Computed values

molybdenum hemicarbide (#60), La on the Mo site, chemical potentials bounded by the elemental phases or spontaneous vacancy formation, competing compounds not considered by optB86b-vdW on r²SCAN geometries (remark: not checked against measurements) → dissolution energy of La from bulk La (Mo-rich) 3.08 eV, dissolution energy of La from bulk La (C-rich) 2.80 eV
hafnium diboride (#191), Co on the Hf site by optB86b-vdW on r²SCAN geometries (remark: not checked against measurements; may not be converged with the cell's size) → Co impurity formation energy, referenced to bulk Co and bulk Hf 4.54 eV
Ta4N5 (I4/m), Mg on Ta's site, rich limits set by the pure elements or spontaneous vacancies, ignoring other compounds by RPBE on r²SCAN geometries (remark: not checked against measurements) → dissolution energy of Mg from bulk Mg (Ta-rich) 0.15 eV, dissolution energy of Mg from bulk Mg (N-rich) -1.62 eV
extra Rh atom in organosilicate glass (SiCOH) with one methyl group to three Si, q = 0, average of the lowest-energy sites of the cells by r2SCAN meta-GGA (remark: not checked against measurements; the glass is a bond-switching model) → E_sol vs. bulk Rh 3.17 eV, solution energy relative to a free Rh atom -2.24 eV
zirconium disilicide (#63), Rh on the Zr site, chemical potentials bounded by the elemental phases or spontaneous vacancy formation, competing compounds not considered by RPBE on r²SCAN geometries (remark: not checked against measurements) → dissolution energy of Rh from bulk Rh (Zr-rich) 1.71 eV, dissolution energy of Rh from bulk Rh (Si-rich) 0.05 eV
non-crystalline GeS2, one CO molecule, at the minimum-energy site of one simulation cell, centre 2.98 Å from the closest atom of the guest-free glass, closest contact C···Ge = 2.40 Å by r²SCAN on r²SCAN+rVV10 geometries (remark: not checked against measurements; a learned potential made the glass) → solution energy (relative to the free gas, negative if bound) -0.08 eV
cobalt disilicide (#225), Zn on the Co site by PBEsol on r²SCAN geometries (remark: not checked against measurements) → Zn impurity formation energy, referenced to bulk Zn and bulk Co 2.26 eV
HfC (Fm-3m), Ir on C's site by r2SCAN meta-GGA (remark: not checked against measurements) → dissolution energy of Ir with bulk Ir and diamond as reference states 5.50 eV